Simulation summary

PBEsol run on CaZn₂P₂ [P-3m1], biaxial ε_∥ = -0.75%, (11-20) plane finished: average electron effective mass = 0.32 m_0
PBE run on AlGa₂N₃ [Cc], -1% strain applied along the [100] axis finished: average electron effective mass = 0.22 m_0
PBEsol run on AlBN₂ [R3m] finished: average electron effective mass = 0.42 m_0
r2SCAN run on Cu₂InScO₄ [P-3m1] finished: average electron effective mass = 0.52 m_0
PBE run on wurtzite CuCl, +1.6% strain applied along the [1-100] axis finished: average electron effective mass = 0.22 m_0 [lab value: unstrained CuCl (cubic (Td), F-43m): electron mass 0.4 m_e (single crystal)]
PBE run on cubic LaAlO3 [Pm-3m], +2% uniaxial strain along [110] finished: average electron effective mass = 0.58 m_0
LDA run on TlO4Cl [F-43m], +2.25% biaxial strain in the (110) plane (remark: doubtful) finished: average electron effective mass = 0.73 m_0
PBEsol run on Rb₂TeCl₃I₃ [R3m] finished: average electron effective mass = 0.44 m_0